r²SCAN predicts that Ga$_6$AlBP$_4$Sb$_4$ [Cm] has a mixing energy relative to Ga$_3$AlP$_2$Sb$_2$ and Ga$_3$BP$_2$Sb$_2$ in the R3m structure of 3.466 meV atom⁻¹.